Compound, System, Theory, Remark, Result
clean (0001) facet of Ru, "tricarbonyl(trimethylenemethane)ruthenium adsorbed on a full inhibitor layer of 1-hexene (bound by BuCHCH2 → C6H11* + ½ H2; 4.4 per nm²), 1.57 nm² cell", transition-state theory on r²SCAN+rVV10, not checked against measurements; with estimated vibrations, log10 of the rate constant of molecular desorption in s⁻¹ (150 °C) 12.3
clean TiN(100) surface, "Mo(CO)6 adsorbed on a full inhibitor layer of butanethiol (bound by BuSH → C4H9S* + ½ H2; 5.6 per nm²), less one molecule per cell,, 1.78 nm² cell", transition-state theory on optB88-vdW//r²SCAN+rVV10, not checked against measurements; the reference layer relaxed to a lower form; with estimated vibrations, log10 of the rate constant of molecular desorption in s⁻¹ (150 °C) 11.1; log10 of the rate constant of molecular desorption in s⁻¹ (250 °C) 12.1; log10 of the rate constant of molecular desorption in s⁻¹ (350 °C) 12.8
OCH3-covered SiO2(101) in the α-cristobalite phase with an areal density of 4.9 OCH3/nm², "Mo(CO)6 adsorbed, 1.63 nm² cell", transition-state theory on r²SCAN+rVV10, "not checked against measurements; a lower, reacted state exists", log10 of the rate constant of molecular desorption in s⁻¹ (150 °C) 12.1
chlorinated monoclinic HfO2(-111) surface with 2.3 terminal and 6.9 bridging Cl atoms per nm², "tricarbonyl(trimethylenemethane)ruthenium adsorbed, 1.31 nm² cell", transition-state theory on HSE06-D3(BJ)//r²SCAN+rVV10, not checked against measurements; includes the strain of a crowded layer, log10 of the rate constant of molecular desorption in s⁻¹ (150 °C) 10.8; log10 of the rate constant of molecular desorption in s⁻¹ (250 °C) 12.0; log10 of the rate constant of molecular desorption in s⁻¹ (350 °C) 12.8
"Si0.5Ge0.5(100):OH,H with OH on Si and H on Ge in each dimer, alternating sides along the row", "tricarbonyl(trimethylenemethane)ruthenium adsorbed, 1.22 nm² cell", transition-state theory on rev-vdW-DF2//r²SCAN+rVV10, not checked against measurements; one random arrangement of the alloy, log10 of the rate constant of molecular desorption in s⁻¹ (150 °C) 12.2
"Ge(100)-(2×1), with one H on each dimer atom", "tricarbonyl(trimethylenemethane)ruthenium adsorbed, 1.28 nm² cell", transition-state theory on ωB97M-V//r²SCAN+rVV10, not checked against measurements, log10 of the rate constant of molecular desorption in s⁻¹ (150 °C) 11.9; log10 of the rate constant of molecular desorption in s⁻¹ (250 °C) 12.9
clean (110) facet of Mo, "tris(tert-butoxy)(hydroxy)silane adsorbed on a full inhibitor layer of butanethiol (bound by BuSH → C4H9S* + ½ H2; 5.9 per nm²), less one molecule per cell,, 1.54 nm² cell", transition-state theory on rev-vdW-DF2//r²SCAN+rVV10, not checked against measurements; with estimated vibrations, log10 of the rate constant of molecular desorption in s⁻¹ (150 °C) 12.8
clean (111) facet of Cu, "(1,3-cyclohexadiene)(methylcyclopentadienyl)iridium adsorbed on a full inhibitor layer of aniline (bound by aniline → C6H6N* + ½ H2; 5.4 per nm²), less one molecule per cell,, 1.48 nm² cell", transition-state theory on optB88-vdW//r²SCAN+rVV10, not checked against measurements; with estimated vibrations, log10 of the rate constant of molecular desorption in s⁻¹ (150 °C) 10.2; log10 of the rate constant of molecular desorption in s⁻¹ (250 °C) 11.7; log10 of the rate constant of molecular desorption in s⁻¹ (350 °C) 12.8
"Si(100)-(2×1), with one H on each dimer atom, carrying the product of Mo(cht)(CO)3 → Mo(cht)(CO)2* + CO", "H2 adsorbed, 1.18 nm² cell", transition-state theory on optB88-vdW//r²SCAN+rVV10, not checked against measurements, log10 of the rate constant of molecular desorption in s⁻¹ (150 °C) 12.3; log10 of the rate constant of molecular desorption in s⁻¹ (250 °C) 12.3; log10 of the rate constant of molecular desorption in s⁻¹ (350 °C) 12.3; log10 of the rate constant of molecular desorption in s⁻¹ (450 °C) 12.2
clean (110) facet of W, "tricarbonyl(cycloheptatriene)molybdenum adsorbed on a full inhibitor layer of butanethiol (bound by BuSH → C4H9S* + ½ H2; 6.1 per nm²), 1.48 nm² cell", transition-state theory on optB88-vdW//r²SCAN+rVV10, not checked against measurements; its electronic state is in doubt; with estimated vibrations, log10 of the rate constant of molecular desorption in s⁻¹ (150 °C) 12.4
"β-Si3N4(0001) (surface groups per nm²: 6.0 Si-H, 6.0 NH)", "tetrakis(dimethylamido)hafnium adsorbed, 1.50 nm² cell", transition-state theory on ωB97M-V//r²SCAN+rVV10, not checked against measurements, log10 of the rate constant of molecular desorption in s⁻¹ (150 °C) 9.9; log10 of the rate constant of molecular desorption in s⁻¹ (250 °C) 12.0